Calculated properties

anatase TiO2 with 2 Lu for Ti and 1 O vacancy in 8 formula units, lowest arrangement found, stress-free, space group P1, the ideal anatase cell's axes a ≤ b by DFT (LDA) (remark: not checked against measurements; the anatase cell is probably only metastable; the anatase cell is partly reconstructed; an anion lies between two sites, so this means little; includes local shifts around the defects) -> mean Ti polar displacement ⟨ua⟩ 0.052 Å, average b-axis polar displacement of titanium atoms 0.001 Å, site-averaged Ti polar displacement δc 0.054 Å, ionic polarisation using formal charges 15.0 μC cm⁻²
8-formula-unit CaTiO3 perovskite supercell with 3 Hf substituted for Ti, stress-free P1 structure, one SQS configuration, axes of the pseudocubic cell with a ≤ b ≤ c by DFT (LDA) (remark: not checked against measurements; includes local shifts around the defects) -> mean Ti polar displacement ⟨ua⟩ 0.040 Å, average b-axis polar displacement of titanium atoms 0.022 Å, site-averaged Ti polar displacement δc 0.030 Å
rutile-structured TiO2 with 2 gallium substituted for titanium and 1 missing oxygen atom per 8 formula units, minimum-energy configuration among those examined, no residual stress, sp. gr. P1, rutile parent-cell axes (a ≤ b) by DFT-PBEsol (remark: not checked against measurements; functionals disagree on whether it's polar; undoped rutile TiO2 comes out much too soft; includes local shifts around the defects) -> mean Ti polar displacement ⟨ua⟩ 0.074 Å, average b-axis polar displacement of titanium atoms 0.049 Å, site-averaged Ti polar displacement δc 0.074 Å
4-formula-unit SrTiO3 perovskite supercell with 1 Zr substituted for Ti, stress-free, space group P1, pseudocubic axes a ≤ b ≤ c by DFT (LDA) (remark: not checked against measurements; omits the quantum motion that keeps real SrTiO3 non-polar; includes local shifts around the defects) -> mean Ti polar displacement ⟨ua⟩ 0.014 Å, average b-axis polar displacement of titanium atoms 0.024 Å, site-averaged Ti polar displacement δc 0.078 Å
4-formula-unit SrTiO3 perovskite supercell with 1 Ba substituted for Sr, (001) film at -3% biaxial strain, space group Cmm2, pseudocubic axes a ≤ b by r2SCAN+rVV10 (remark: not checked against measurements; for one orientation of the dopants; omits the quantum motion that keeps real SrTiO3 non-polar; includes local shifts around the defects) -> mean Ti polar displacement ⟨ua⟩ 0.000 Å, average b-axis polar displacement of titanium atoms 0.000 Å, site-averaged Ti polar displacement δc 0.184 Å
SrTiO3 perovskite containing 1 strontium vacancy and 1 oxygen vacancy per 4 formula units, stress-free monoclinic Cm phase, most stable ordering found, pseudocubic frame with a ≤ b ≤ c by DFT (LDA) (remark: not checked against measurements; functionals disagree on whether it's polar; omits the quantum motion that keeps real SrTiO3 non-polar; includes local shifts around the defects) -> mean Ti polar displacement ⟨ua⟩ 0.055 Å, average b-axis polar displacement of titanium atoms 0.130 Å, site-averaged Ti polar displacement δc 0.000 Å
perovskite SrTiO3 with 6 Zr for Ti in 8 formula units, one quasi-random cell, stress-free, space group P21, pseudocubic axes a ≤ b ≤ c by DFT (LDA) (remark: not checked against measurements; omits the quantum motion that keeps real SrTiO3 non-polar; includes local shifts around the defects) -> mean Ti polar displacement ⟨ua⟩ 0.000 Å, average b-axis polar displacement of titanium atoms 0.000 Å, site-averaged Ti polar displacement δc 0.128 Å
Ga/Ta co-substituted rutile TiO2 (3 Ga and 3 Ta per 8 f.u., each replacing one Ti), one SQS supercell, lattice relaxed at 0 GPa, space group Imm2, axes as in ideal rutile with a ≤ b by r2SCAN+rVV10 (remark: not checked against measurements; undoped rutile TiO2 comes out much too soft; includes local shifts around the defects) -> mean Ti polar displacement ⟨ua⟩ 0.000 Å, average b-axis polar displacement of titanium atoms 0.000 Å, site-averaged Ti polar displacement δc 0.118 Å, ionic polarisation using formal charges 4.3 μC cm⁻²
rutile-structured TiO2 with 2 aluminum substituted for titanium and 1 missing oxygen atom per 16 formula units, lowest-energy configuration found, (110) film epitaxially strained to IrO2, space group Cm, axes of the ideal rutile cell with a ≤ b by DFT (LDA) (remark: not checked against measurements; the rutile cell can't hold a distortion that may lower it; for one orientation of the dopants; undoped rutile TiO2 comes out much too soft; includes local shifts around the defects) -> mean Ti polar displacement ⟨ua⟩ 0.044 Å, average b-axis polar displacement of titanium atoms 0.044 Å, site-averaged Ti polar displacement δc 0.150 Å
rutile-structured TiO2 with 2 aluminum substituted for titanium and 1 missing oxygen atom per 16 formula units, film orientation: (101), biaxial strain: -1%, space group: P1, configuration: lowest in energy found, axes: ideal rutile cell by DFT (LDA) (remark: not checked against measurements; the rutile cell can't hold a distortion that may lower it; for one orientation of the dopants; undoped rutile TiO2 comes out much too soft; includes local shifts around the defects) -> mean Ti polar displacement ⟨ua⟩ 0.033 Å, average b-axis polar displacement of titanium atoms 0.033 Å, site-averaged Ti polar displacement δc 0.000 Å
CaTiO3 perovskite with 2 N on O sites and 1 oxygen vacancy per 8 f.u., zero-stress geometry in P1, lowest-energy atomic arrangement found, axes chosen so that apc ≤ bpc ≤ cpc by r2SCAN+rVV10 (remark: not checked against measurements; includes local shifts around the defects) -> mean Ti polar displacement ⟨ua⟩ 0.014 Å, average b-axis polar displacement of titanium atoms 0.034 Å, site-averaged Ti polar displacement δc 0.031 Å
rutile-structured TiO2 with 2 lutetium substituted for titanium and 1 missing oxygen atom per 12 formula units, most favorable arrangement found, cell and ions relaxed, space group Pm, axes referred to ideal rutile, a ≤ b by DFT-PBEsol (remark: not checked against measurements; the rutile cell can't hold a distortion that may lower it; undoped rutile TiO2 comes out much too soft; includes local shifts around the defects) -> mean Ti polar displacement ⟨ua⟩ 0.042 Å, average b-axis polar displacement of titanium atoms 0.042 Å, site-averaged Ti polar displacement δc 0.021 Å
rutile-structured TiO2, (100) film clamped to the lattice of RuO2, space group Pnn2, the ideal rutile cell's axes by r2SCAN+rVV10 (remark: not checked against measurements; undoped rutile TiO2 comes out much too soft) -> mean Ti polar displacement ⟨ua⟩ 0.000 Å, average b-axis polar displacement of titanium atoms 0.000 Å, site-averaged Ti polar displacement δc 0.160 Å
rutile-structured TiO2 with 2 yttrium substituted for titanium and 1 missing oxygen atom per 8 formula units, lowest-energy configuration found, (110) film under 0% biaxial strain, space group Imm2, ideal rutile axes with a ≤ b by DFT (LDA) (remark: not checked against measurements; for one orientation of the dopants; undoped rutile TiO2 comes out much too soft; includes local shifts around the defects) -> mean Ti polar displacement ⟨ua⟩ 0.076 Å, average b-axis polar displacement of titanium atoms 0.076 Å, site-averaged Ti polar displacement δc 0.000 Å, ionic polarisation using formal charges 9.7 μC cm⁻²